First-principles data

With r2SCAN, we obtain for SrBiCuS3 [P2_1/m, no. 11] (remark: without LO-TO splitting) a top optical phonon of 283 cm⁻¹.
With r2SCAN, we obtain for ZnMnCrS4 [Imma, no. 74] a mean phonon frequency (Zn) of 145 cm-1, a mean phonon frequency (Mn) of 193 cm-1, a mean phonon frequency (Cr) of 233 cm-1 and a mean phonon frequency (S) of 252 cm-1.
Calculations on hole-type charge carriers in BaCaSiS4 [P2_1/m, no. 11] with r2SCAN + SOC yield a highest power factor over relaxation time (300 K) of 9.8 ×10¹⁰ W/(m K² s), a highest power factor over relaxation time (600 K) of 20 ×10¹⁰ W/(m K² s) and a highest power factor over relaxation time (900 K) of 30 ×10¹⁰ W/(m K² s).
With HSE06 + SOC, we obtain for conduction electrons in Bi(BF4)3 [P6_3/m, no. 176] (remark: The electrons are so heavy that they may hop rather than move in bands, which the calculation assumes) a Seebeck coefficient at 900 K (doping 1e+18 per cm³) of -789 μV/K, a Seebeck coefficient at 900 K (doping 1e+19 per cm³) of -590 μV/K, a Seebeck coefficient at 900 K (doping 1e+20 per cm³) of -391 μV/K and a Seebeck coefficient at 900 K (doping 1e+21 per cm³) of -184 μV/K.
With HSE06 + SOC, we obtain for hole-type charge carriers in strontium chlorate [Fdd2, no. 43] (remark: The holes are so heavy that they may hop rather than move in bands, which the calculation assumes) a Seebeck coefficient at 600 K (doping 1e+18 per cm³) of 830 μV/K, a Seebeck coefficient at 600 K (doping 1e+19 per cm³) of 632 μV/K, a Seebeck coefficient at 600 K (doping 1e+20 per cm³) of 433 μV/K and a Seebeck coefficient at 600 K (doping 1e+21 per cm³) of 234 μV/K.
Calculations on wadeite-type K2TiSi3O9 with r2SCAN yield an electronic permittivity of 2.99, an ionic permittivity of 7.29, a refractive index of 1.73, a birefringence of 0.086, a reflectance below the gap of 0.071 and an electronic polarisability of 18.8 Å³ per formula unit.
With r2SCAN, we obtain for tungsten oxide tetrafluoride [I4, no. 79] (remark: signs depend on the cell's orientation) a second-harmonic coefficient (d33) of -6.45 pm/V and a second-harmonic coefficient (d31) of -1.11 pm/V.
With r2SCAN, we obtain for YAs3O9 [Cc] (remark: signs depend on the cell's orientation) a piezoelectric strain coefficient (d31) of -1.8 pC/N, a piezoelectric strain coefficient (d32) of 4.5 pC/N, a piezoelectric strain coefficient (d33) of -3.7 pC/N and a piezoelectric strain coefficient (d35) of -6.8 pC/N.
With r2SCAN+rVV10, we obtain for BaCa2Te3 [P-3m1, no. 164] (at 300 K) a cubic forces at classical thermal displacements percent of harmonic of 21, a four phonon percent of heat carrying phonons scattering of 10 and a tunnelling percent of conductivity of 2.
With r2SCAN+rVV10, we obtain for Bi2In2Te5 [P-3m1, no. 164] (at 300 K) a frequency below which heat is carried (50%) of 34 cm-1 and a frequency below which heat is carried (90%) of 88 cm-1.
Calculations on conduction electrons in lithium fluorosilicate [P321, no. 150] with HSE06 + SOC yield a highest power factor over relaxation time (300 K) of 3.4 ×10¹⁰ W/(m K² s), a highest power factor over relaxation time (600 K) of 9.8 ×10¹⁰ W/(m K² s) and a highest power factor over relaxation time (900 K) of 19 ×10¹⁰ W/(m K² s).
With r2SCAN, we obtain for HoVO4 [I41/amd] (at 300 K) a lattice thermal conductivity (a) of 7.5 W/(m K), a lattice thermal conductivity (b) of 7.5 W/(m K) and a lattice thermal conductivity (c) of 9.4 W/(m K).